ordered In₀.₅Al₀.₅P (space group P4̄m2), +1.6% equibiaxial strain in (001) / DFT (LDA) / lowest zone-center optical phonon frequency (negative if imaginary): 101.2 cm⁻¹
GeSiO4 (space group Cmmm), +2% biaxial strain in the (001) plane, other dimensions held / rigid-ion Morse (force field) / lowest zone-center optical phonon frequency (negative if imaginary): 175.3 cm⁻¹
CuInSSe (space group Pmm2) / MACE-MPA-0 (machine-learned potential) / lowest zone-center optical phonon frequency (negative if imaginary): 54.88 cm⁻¹
2H-GaP / DFT (LDA) / lowest zone-center optical phonon frequency (negative if imaginary): 75.93 cm⁻¹
HfSSe (space group P3m1), +1% (0001) biaxial strain, out-of-plane dimension fixed / PBE+D3(BJ) / lowest zone-center optical phonon frequency (negative if imaginary): 107.5 cm⁻¹
InB2AlP4 (space group Amm2) / DFT-r2SCAN / lowest zone-center optical phonon frequency (negative if imaginary): 64.89 cm⁻¹
ordered Mg₀.₅Zn₀.₅SnO₃ (space group Cm) / MACE-MPA-0 (machine-learned potential) / lowest zone-center optical phonon frequency (negative if imaginary): 101.8 cm⁻¹
L12 Pt3Ag (space group Pm-3m), +0.5% biaxial strain in the (110) plane / PET-OMat-S (machine-learned potential) / lowest zone-center optical phonon frequency (negative if imaginary): 108.2 cm⁻¹
zinc-blende CdS (space group F-43m), -3% uniaxial strain along [001] / DFT-PBEsol / lowest zone-center optical phonon frequency (negative if imaginary): 230.4 cm⁻¹
ordered In₀.₅Ga₀.₅Sb (space group P3m1), P = 0.5 GPa / DFT-PBE / lowest zone-center optical phonon frequency (negative if imaginary): 31.65 cm⁻¹
Ag₃Hg (space group Pm3̄m) / CHGNet 0.3.0 (machine-learned potential) / lowest zone-center optical phonon frequency (negative if imaginary): 37.48 cm⁻¹
As₂In₃P (space group Imm2) / DFT (LDA) / lowest zone-center optical phonon frequency (negative if imaginary): 52.63 cm⁻¹
ordered W₀.₅Mo₀.₅S₂ (space group P6̄m2) / PBE+D3(BJ) / lowest zone-center optical phonon frequency (negative if imaginary): 33.83 cm⁻¹ / mean clamped-ion dielectric constant: 12.17 / long-wavelength index of refraction (isotropic average): 3.489
hunchunite (Au₂Pb), -2% equibiaxial strain in (001) / EAM (force field) / lowest zone-center optical phonon frequency (negative if imaginary): 43.98 cm⁻¹
HgAl2Se4 (space group Fd-3m) / DFT-PBE / lowest zone-center optical phonon frequency (negative if imaginary): 49.83 cm⁻¹
alpha-quartz O₂Si, -1% equibiaxial strain in (0001) / DFT-PBEsol / lowest zone-center optical phonon frequency (negative if imaginary): 124.9 cm⁻¹
SbSe3 (space group P4/mmm) / PET-OMat-S (machine-learned potential) / lowest zone-center optical phonon frequency (negative if imaginary): 36.63 cm⁻¹
tetragonal PtS / DFT-PBEsol / lowest zone-center optical phonon frequency (negative if imaginary): 107.2 cm⁻¹
Sc4O3Te3 (space group P2/m) / SevenNet-0 (machine-learned potential) (remark: doubtful: it relaxed to a cell whose proportions differ from the given one's by over 8%) / lowest zone-center optical phonon frequency (negative if imaginary): -103.4 cm⁻¹
ordered Mg₀.₂₅Cd₀.₂₅Zn₀.₅S (space group P3m1), +1% (0001) biaxial strain, out-of-plane dimension fixed / DFT-PBEsol / lowest zone-center optical phonon frequency (negative if imaginary): 39.12 cm⁻¹ / mean clamped-ion dielectric constant: 5.535 / long-wavelength index of refraction (isotropic average): 2.353
HfNb2O6 (space group C222) / PET-OMat-S (machine-learned potential) / lowest zone-center optical phonon frequency (negative if imaginary): 64.92 cm⁻¹
L10 CoNi, P = 5 GPa / MEAM (force field) / lowest zone-center optical phonon frequency (negative if imaginary): 239.9 cm⁻¹
Cd2TeS (space group P-4m2) / DFT-PBE / lowest zone-center optical phonon frequency (negative if imaginary): 43.98 cm⁻¹
AlS₆Si₂ (space group C222) / MACE-MPA-0 (machine-learned potential) (remark: doubtful: it relaxed to a cell whose proportions differ from the given one's by over 8%) / lowest zone-center optical phonon frequency (negative if imaginary): -71.59 cm⁻¹
ordered ZrS₀.₅Se₁.₅ (space group P3̄m1) / PBE+D3(BJ) / lowest zone-center optical phonon frequency (negative if imaginary): 12.30 cm⁻¹
ordered W₀.₅Mo₀.₅N (space group P3m1) / PET-OMat-S (machine-learned potential) / lowest zone-center optical phonon frequency (negative if imaginary): -50.47 cm⁻¹
hcp Cu / DFT-r2SCAN / lowest zone-center optical phonon frequency (negative if imaginary): 109.4 cm⁻¹
ordered AlP₀.₈As₀.₂ (space group R3m) / SevenNet-l3i5+D3(BJ) (machine-learned potential) / lowest zone-center optical phonon frequency (negative if imaginary): 60.01 cm⁻¹
In2NP (space group P3m1) / MACE-MPA-0 (machine-learned potential) / lowest zone-center optical phonon frequency (negative if imaginary): 62.49 cm⁻¹
ordered W₀.₅Mo₀.₅SSe (space group P3m1) / PBE+D3(BJ) / lowest zone-center optical phonon frequency (negative if imaginary): 19.04 cm⁻¹
YGa3 (space group Pm-3m) / DFT-r2SCAN / lowest zone-center optical phonon frequency (negative if imaginary): 76.78 cm⁻¹
AlAs₂In₂Sb (space group P3m1), P = 2 GPa / SevenNet-0 (machine-learned potential) / lowest zone-center optical phonon frequency (negative if imaginary): 33.41 cm⁻¹